With r2SCAN+DMFT at 600 K with U = 5.9 eV and a fixed double counting, we obtain for KMn₃ (space group No. 194) (u: 5.9, double counting: fixed, bands: r2scan, kelvin: 600) a relative change in ρ at one-tenth of the assumed scattering rate of 4 %, a DMFT-calculated S²/ρ in the PM phase at 600 K of 0.0 μW/(cm K²) and a paramagnetic-state electron thermal conductivity at 600 K from dynamical mean-field theory of 5.3 W/mK.

Calculations on Co₈Ni (space group No. 139) (double counting: fixed, bands: r2scan, kelvin: 600) with r2SCAN+DMFT at 600 K with a fixed double counting yield a relative change in ρ at one-tenth of the assumed scattering rate of 43 % and a paramagnetic-state electron thermal conductivity at 600 K from dynamical mean-field theory of 52.1 W/mK.